amorphous InGaZnO4, Ga atom (bonded to 4 O; 3.94 Å from the defect) at an O vacancy holding one H (charge +1; as H on metal; the missing O was bonded to 1 In, 1 Ga and 2 Zn; nearest metals Ga at 1.9 Å, In at 2.3 Å, Zn at 2.6 Å, Zn at 3.1 Å and In at 3.6 Å) | HSE06 on r²SCAN geometries (remark: such values missed their lab check; a learned potential made the glass; includes a lasting rearrangement of the glass) | C_Q(⁷¹Ga): 18.7 MHz
amorphous In-Ga-Zn-O (In:Ga:Zn = 1:2:1), Ga atom (bonded to 5 O; 3.67 Å from the defect) at an O vacancy holding two H (charge 0; as two H on metals; the missing O was bonded to 3 In; nearest metals In at 2.1 Å, In at 2.1 Å, In at 2.1 Å, Ga at 3.2 Å and Zn at 3.7 Å) | LAK on r²SCAN geometries (remark: such values missed their lab check; a learned potential made the glass) | C_Q(⁷¹Ga): -11.2 MHz
amorphous In-Ga-Zn-O (In:Ga:Zn = 1:4:1), Ga atom (bonded to 4 O; 3.41 Å from the defect) at an O vacancy (charge 0; the missing O was bonded to 1 In and 2 Ga; nearest metals Ga at 1.3 Å, Ga at 1.7 Å, In at 2.5 Å, Ga at 3.1 Å and Ga at 3.4 Å) | LAK on r²SCAN geometries (remark: such values missed their lab check; a learned potential made the glass) | C_Q(⁷¹Ga): 15.2 MHz
amorphous In-Ga-Zn-O (In:Ga:Zn = 1:1:2), Ga atom (bonded to 4 O; 3.52 Å from the defect) at interstitial H (charge -1; as H on metal; nearest metals Zn at 1.7 Å, Ga at 1.7 Å, Zn at 2.9 Å, Zn at 3.0 Å and In at 3.3 Å) | DFT-r2SCAN (remark: such values missed their lab check; a learned potential made the glass; usually not the lowest form at this charge; includes a lasting rearrangement of the glass) | C_Q(⁷¹Ga): 7.7 MHz | quadrupole asymmetry parameter η: 0.37
amorphous Ga2O3, Ga atom (bonded to 4 O at 1.84 to 1.90 Å) (the lower in coupling of 2 such), defect-free, quenched sample 4 | HSE06 on r²SCAN geometries (remark: such values missed their lab check; a learned potential made the glass) | C_Q(⁷¹Ga): 12.8 MHz
amorphous Ga-Zn-O with Ga:Zn = 5:1, Ga atom (bonded to 5 O; 3.35 Å from the defect) at an O vacancy (charge 0; the missing O was bonded to 3 Ga; nearest metals Ga at 1.4 Å, Ga at 1.5 Å, Ga at 2.1 Å, Ga at 3.2 Å and Ga at 3.3 Å) | DFT-r2SCAN (remark: such values missed their lab check; a learned potential made the glass) | C_Q(⁷¹Ga): 16.9 MHz | quadrupole asymmetry parameter η: 0.14
amorphous In-Ga-O with In:Ga = 1:5, Ga atom (neighbours O at 1.80, 1.85 and 1.93 Å; H at 1.59 Å; nearest metal Ga at 2.72 Å; 1.59 Å from the defect) at an O vacancy holding one H (charge +1; as H on metal; the missing O was bonded to 3 Ga; nearest metals Ga at 1.8 Å, Ga at 2.2 Å, Ga at 2.3 Å, Ga at 2.8 Å and Ga at 3.4 Å) | DFT-r2SCAN (remark: such values missed their lab check; a learned potential made the glass) | C_Q(⁷¹Ga): -22.8 MHz | quadrupole asymmetry parameter η: 0.70
amorphous Ga-Zn oxide (Ga:Zn = 1:2), Ga atom (neighbours O at 1.83, 1.83, 1.84 and 1.88 Å; nearest metal Zn at 3.06 Å; 2.4 Å from the defect) at interstitial H (charge +1; as a hydroxyl; nearest metals Ga at 2.4 Å, Zn at 2.5 Å, Zn at 2.5 Å, Zn at 2.6 Å and Zn at 2.8 Å) | LAK on r²SCAN geometries (remark: such values missed their lab check; a learned potential made the glass; includes a lasting rearrangement of the glass) | C_Q(⁷¹Ga): 11.5 MHz | quadrupole asymmetry parameter η: 0.11
amorphous In-Ga oxide (In:Ga = 3:1), Ga atom (bonded to 5 O; 3.12 Å from the defect) at an O vacancy (charge +2; the missing O was bonded to 3 In and 1 Ga; nearest metals In at 2.2 Å, Ga at 2.3 Å, In at 2.3 Å, In at 2.8 Å and Ga at 3.1 Å) | LAK on r²SCAN geometries (remark: such values missed their lab check; a learned potential made the glass) | C_Q(⁷¹Ga): 15.4 MHz
amorphous In-Ga-Zn-O (In:Ga:Zn = 1:3:2), Ga atom (bonded to 4 O; 3.42 Å from the defect) at an O vacancy (charge +2; the missing O was bonded to 3 Ga; nearest metals Ga at 1.7 Å, Ga at 1.9 Å, Zn at 3.1 Å, Zn at 3.3 Å and Ga at 3.4 Å) | HSE06 on r²SCAN geometries (remark: such values missed their lab check; a learned potential made the glass; includes a lasting rearrangement of the glass) | C_Q(⁷¹Ga): -11.2 MHz
amorphous Ga-Zn oxide (Ga:Zn = 2:1), Ga atom (bonded to 5 O at 1.87 to 2.07 Å), defect-free, quenched sample 1 | DFT-r2SCAN (remark: such values missed their lab check; a learned potential made the glass) | C_Q(⁷¹Ga): -9.3 MHz | quadrupole asymmetry parameter η: 0.31
amorphous In-Ga-Zn-O (In:Ga:Zn = 2:3:1), Ga atom (with a share of the trapped electrons; neighbours O at 1.85, 1.91 and 1.95 Å; nearest metal In at 2.75 Å; 1.55 Å from the defect) at an O vacancy (charge 0; the missing O was bonded to 2 In, 1 Ga and 1 Zn; nearest metals Ga at 1.6 Å, In at 1.7 Å, Zn at 2.1 Å, In at 2.5 Å and In at 3.5 Å) | HSE06 on r²SCAN geometries (remark: such values missed their lab check; a learned potential made the glass) | C_Q(⁷¹Ga): -14.8 MHz | quadrupole asymmetry parameter η: 0.30
amorphous In-Ga-Zn oxide (In:Ga:Zn = 5:1:3), Ga atom (bonded to 6 O at 1.94 to 2.20 Å), defect-free, quenched sample 4 | DFT-r2SCAN (remark: such values missed their lab check; a learned potential made the glass) | C_Q(⁷¹Ga): 14.9 MHz | quadrupole asymmetry parameter η: 0.46
amorphous In-Ga-Zn oxide (In:Ga:Zn = 1:3:6), Ga atom (bonded to 5 O at 1.86 to 2.03 Å), defect-free, quenched sample 2 | LAK on r²SCAN geometries (remark: such values missed their lab check; a learned potential made the glass) | C_Q(⁷¹Ga): -13.3 MHz
amorphous In-Ga-Zn oxide (In:Ga:Zn = 3:2:1), Ga atom (bonded to 4 O; 3.95 Å from the defect) at an O vacancy holding two H (charge 0; as two H on metals; the missing O was bonded to 2 In, 1 Ga and 1 Zn; nearest metals Zn at 1.9 Å, Ga at 2.1 Å, In at 2.5 Å, In at 3.1 Å and In at 3.6 Å) | DFT-r2SCAN (remark: such values missed their lab check; a learned potential made the glass; the sign means little, as η is near 1) | C_Q(⁷¹Ga): 8.4 MHz | quadrupole asymmetry parameter η: 0.96
amorphous In-Ga-Zn oxide (In:Ga:Zn = 2:2:1), Ga atom (bonded to 5 O at 1.88 to 1.99 Å), defect-free, quenched sample 5 | HSE06 on r²SCAN geometries (remark: such values missed their lab check; a learned potential made the glass; the sign means little, as η is near 1) | C_Q(⁷¹Ga): -17.3 MHz
amorphous Ga-Zn-O with Ga:Zn = 1:5, Ga atom (with a share of the trapped electrons; neighbours O at 1.81, 1.87 and 1.90 Å; nearest metal Zn at 2.40 Å; 4.15 Å from the defect) at interstitial H (charge -1; as a hydroxyl; nearest metals Zn at 2.2 Å, Ga at 2.3 Å, Zn at 2.5 Å, Zn at 2.6 Å and Zn at 2.7 Å) | HSE06 on r²SCAN geometries (remark: such values missed their lab check; a learned potential made the glass; metals trap two of the electrons, and in HSE06 such forms are almost never as stable as charge +1; includes a lasting rearrangement of the glass) | C_Q(⁷¹Ga): 22.4 MHz | quadrupole asymmetry parameter η: 0.74
amorphous In-Ga-Zn-O (In:Ga:Zn = 4:2:3), Ga atom (bonded to 5 O; 2.95 Å from the defect) at an O vacancy holding two H (charge 0; as two H on metals; the missing O was bonded to 3 In and 1 Zn; nearest metals Zn at 2.1 Å, In at 2.2 Å, In at 2.3 Å, In at 2.5 Å and Zn at 3.1 Å) | DFT-r2SCAN (remark: such values missed their lab check; a learned potential made the glass) | C_Q(⁷¹Ga): 13.1 MHz | quadrupole asymmetry parameter η: 0.28
amorphous In-Ga-Zn-O (In:Ga:Zn = 1:1:4), Ga atom (with a share of the trapped electrons; neighbours O at 1.86, 1.89 and 1.90 Å; nearest metal Zn at 2.66 Å; 1.41 Å from the defect) at an O vacancy (charge 0; the missing O was bonded to 2 Ga and 1 Zn; nearest metals Ga at 1.4 Å, Ga at 1.6 Å, Zn at 1.7 Å, Ga at 3.1 Å and Ga at 3.5 Å) | HSE06 on r²SCAN geometries (remark: such values missed their lab check; a learned potential made the glass) | C_Q(⁷¹Ga): 11.4 MHz | quadrupole asymmetry parameter η: 0.44
amorphous In-Ga-Zn-O (In:Ga:Zn = 2:1:1), Ga atom (bonded to 4 O; 2.78 Å from the defect) at an O vacancy holding two H (charge 0; as two H on metals; the missing O was bonded to 1 In, 1 Ga and 1 Zn; nearest metals Zn at 1.5 Å, Ga at 2.0 Å, In at 2.2 Å, Ga at 2.8 Å and Zn at 3.7 Å) | HSE06 on r²SCAN geometries (remark: such values missed their lab check; a learned potential made the glass) | C_Q(⁷¹Ga): -22.7 MHz
amorphous In-Ga-Zn-O (In:Ga:Zn = 10:1:1), Ga atom (bonded to 4 O at 1.79 to 1.86 Å), sample 1, generated by quenching, no defect introduced | HSE06 on r²SCAN geometries (remark: such values missed their lab check; a learned potential made the glass) | C_Q(⁷¹Ga): -19.4 MHz
amorphous In-Ga-Zn-O (In:Ga:Zn = 4:1:1), Ga atom (bonded to 4 O; to 5 O without the defect; 2.25 Å from the defect) at an O vacancy (charge +2; the missing O was bonded to 3 In and 1 Ga; nearest metals In at 2.2 Å, Ga at 2.2 Å, In at 2.4 Å, In at 2.7 Å and Zn at 3.0 Å) | LAK on r²SCAN geometries (remark: such values missed their lab check; a learned potential made the glass; includes a lasting rearrangement of the glass) | C_Q(⁷¹Ga): 29.3 MHz